- monoclinic HfO2 (P21/c), Sr on Hf's site next to interstitial H, net spin 0 μB at charge +1 and 1 μB at charge 0: DFT (r2SCAN) (remark: one charge is never the lowest (negative U); the host also self-traps holes; such energies were too low in their lab check) vertical photoionization energy (hole release from charge +1) 3.94 eV
- InGaZnO4 (P2/m), Hf on In's site next to a vacancy of O, with its cations ordered, on the In site with 6 O neighbours at a mean 2.19 Å and the O site with 1 Ga + 3 In neighbours at a mean 2.15 Å, net spin 1 μB at charge +2 and 0 μB at charge +1, in a metastable form at charge +1: HISS (remark: one charge is never the lowest (negative U); the pair isn't bound at some charges; such values missed their lab check) vertical photoionization energy (electron release from charge +1) 2.06 eV, vertical emission energy if radiative (hole capture at charge +1) 1.98 eV
- beta-Si3N4 (P6_3/m, No. 176), N self-interstitial, overall spin moment 0 μB when the defect charge is -1, 1 μB when it is -2, metastable arrangement when it is -1: DFT (r2SCAN) (remark: one charge is never the lowest (negative U); such energies were too low in their lab check) vertical photoionization energy (electron release from charge -2) 3.57 eV, vertical emission energy if radiative (hole capture at charge -2) 1.42 eV
- α-quartz SiO2, C substituting for O, overall spin moment 1 μB when the defect charge is +1, 2 μB when it is 0, metastable arrangement when it is 0: HISS (remark: one charge is never the lowest (negative U); such values missed their lab check) vertical photoionization energy (electron release from charge 0) 5.95 eV, vertical emission energy if radiative (hole capture at charge 0) 3.03 eV